First-principles data

Q: What does r²SCAN give for GaSe₂Y₃ (Immm)?
A: The stiffness coefficient c44 is 38.2 GPa, the stiffness coefficient c55 is 75.6 GPa and the stiffness coefficient c66 is 33.6 GPa.

Task: estimate the r²SCAN result for AlCaSr (Pnma).
Answer: V_zz(Sr) 2.89 ×10²¹ V/m², Sr quadrupolar asymmetry parameter η_Q 0.40, magnitude of C_Q(Sr) 21.3 MHz, highest pure quadrupole resonance frequency of strontium 3.51 MHz, V_zz(Ca) 1.60 ×10²¹ V/m² and Ca quadrupolar asymmetry parameter η_Q 0.45

Q: What does HSE give for C₁₇H₁₆Cl₂N₂ (P1̄)?
A: The calculated band gap is 3.99 eV.

Task: estimate the r²SCAN result for Li2PdGa (F-43m) (remark: metallic, and in good metals electrons carry most of the heat).
Answer: electronic contribution to the thermal conductivity at 300 K (Wiedemann–Franz law) 83 W/m·K, K/μ 2.48, longitudinal sound velocity 4.49 km/s, transverse wave speed c_T 2.30 km/s, average sound velocity 2.57 km/s, T_D 319 K and lower limit of lattice thermal conductivity 0.88 W/m·K

Task: estimate the r²SCAN result for Cu₂Ge₄NbZr (P4mm).
Answer: electronic DOS at the Fermi energy 0.18 per eV per atom

Task: estimate the r2SCAN shifted to the HSE06 gap result for FNpSe (P6̄m2).
Answer: calculated excess of the optical onset over the energy gap 0.02 eV, threshold energy for direct absorption of 10 per micrometer 2.81 eV, absorption coefficient at 589 nm from direct transitions 7.8 per μm and ideal solar cell efficiency for a 0.5 μm thick absorber with direct absorption only 32.1 %

Q: What does r²SCAN give for Al₄GeLa₂Pd₃ (P4̄m2)?
A: The ε_2 at 3 eV excluding the intraband (Drude) term is 7.8 and the ε_2 at 5 eV excluding the intraband (Drude) term is 7.6.

Q: What does r²SCAN give for C₄CsKN₆ (C2/c)?
A: The conduction-band effective mass is 0.71 m_e.

Task: estimate the r2SCAN+rVV10 result for Li3YBr6 (C2).
Answer: number of 4d electrons per yttrium atom in filled states 1.7, number of 4p electrons per bromine atom in filled states 5.5 and VBM-referenced center of mass of the occupied Br 4p partial DOS -1.31 eV

Q: What does r²SCAN give for ScMgZr2C (P4/mmm)?
A: The electronic DOS at the Fermi energy is 0.46 per eV per atom.

Task: estimate the r2SCAN+U result for MnV3O9 (C2/c).
Answer: m_h* along c 1.7 m_e and hole eff. mass (b direction) 3.5 m_e

Q: What does r²SCAN give for full-Heusler Fe2NbAl (Fm-3m)?
A: The ΔE_f is -0.22 eV/atom.

Task: estimate the r2SCAN+SOC result for F₂O₂W (Cc).
Answer: r²SCAN bandgap including SOC 2.82 eV

Task: estimate the r²SCAN result for In₃Mg₂Ni₂ (C2/m).
Answer: Re(ε) at 633 nm -4.9 and dielectric loss factor ε″ at 633 nm wavelength 22

Q: What does r2SCAN+rVV10 give for BiLa₄Se₂Si (P2/m)?
A: The ε_2 at 0.5 eV excluding the intraband (Drude) term is 0.96, the ε_2 at 0.75 eV excluding the intraband (Drude) term is 0.82, the ε_2 at 1 eV excluding the intraband (Drude) term is 3.5, the ε_2 at 1.25 eV excluding the intraband (Drude) term is 7.2, the ε_2 at 1.5 eV excluding the intraband (Drude) term is 9.0 and the ε_2 at 2 eV excluding the intraband (Drude) term is 6.6.

Q: What does r²SCAN give for Al₉BaNi (P6₃/mmc)?
A: The average Bader charge of Ba is 1.09 e, the average Bader charge of Ni is -4.15 e and the average Bader charge of Al is 0.34 e.

Q: What does r²SCAN give for IrNi₈S₈ (Fm3̄m)?
A: The magnetic polarization J is 0.17 T and the spin polarization ratio at the Fermi level is 51 %.

Task: estimate the r²SCAN result for CsF₅OTiZn (Imma).
Answer: average volume of cesium atoms by Bader partitioning 37.1 Å^3, average volume of zinc atoms by Bader partitioning 8.5 Å^3, average volume of titanium atoms by Bader partitioning 6.7 Å^3, average volume of oxygen atoms by Bader partitioning 15.2 Å^3 and average volume of fluorine atoms by Bader partitioning 14.3 Å^3

Task: estimate the r2SCAN+SOC result for C₁₈H₃₀F₂O₂P₂ (P1̄).
Answer: hole-band spin splitting 0.00 meV, k-linear spin-splitting coefficient of the valence band 0.00 eV Å, SOC-induced conduction-band spin splitting 0.00 meV and coefficient α of the linear-in-k spin splitting in the conduction band 0.00 eV Å

Task: estimate the r2SCAN+U result for TlNp2Br8 (P-1).
Answer: volume per atom 31.1 Å^3/atom

Task: estimate the r²SCAN result for Bi₂O₂₄P₆Ti₃ (R3).
Answer: K/μ 1.82, longitudinal sound velocity 5.04 km/s, transverse wave speed c_T 2.84 km/s, average sound velocity 3.16 km/s, T_D 398 K and lower limit of lattice thermal conductivity 1.1 W/m·K

Task: estimate the r²SCAN result for MoPt₂V (Cmmm).
Answer: ΔE_f -0.47 eV/atom

Q: What does r²SCAN give for Au₈Ga₂Sn (C2/m)?
A: The average Bader charge of Au is -0.30 e, the average Bader charge of Ga is 0.75 e and the average Bader charge of Sn is 0.91 e.

Task: estimate the r2SCAN+U result for BaO₈V₄ (C2/m).
Answer: magnetic polarization J 0.37 T